Computed values

1. SrAu5Cd (I-4m2): r²SCAN modulus of rigidity (G) 21 GPa, Young's modulus 59 GPa